Q: What does mBJ give for rutile tin(IV) oxide?
A: The hole conductivity effective mass (directional harmonic mean) is 1.730 mₑ.

Q: What does PBEsol give for Na2HgO2 (I4/mmm)?
A: The theoretical E_gap is 1.75 eV.

Task: estimate the PET-OMAD-S (machine-learned potential) result for CaRh2P2 (I4/mmm).
Answer: average volume per atom 15.3 Å³/atom

Task: estimate the r2SCAN result for MoNbSi (P3m1).
Answer: DOS near EF (about ±0.2 eV) 0.597 states/eV per atom, ⟨vF⟩ 5.980 10⁵ m/s, modulus of rigidity (Hill average) 48.69 GPa, E_VRH 133.7 GPa, single-crystal elastic constant C11 232.1 GPa and single-crystal elastic constant C12 109.6 GPa